GGA-PBEsol run on Sc-Ir-Ru-Pt compound Sc6IrRuPt4 in No. 12 finished: frequency of the highest optical mode at Γ in the computed cell = 301.8 cm^-1